Calculated properties

| Crystal | Symmetry | Functional | ΔE_f [eV atom⁻¹] |
|---|---|---|---|
| Ce3Pt4 | R-3 | DFT (r2SCAN) | -1.18 |
| TmTaO4 | P2/c | r2SCAN+rVV10 | -3.66 |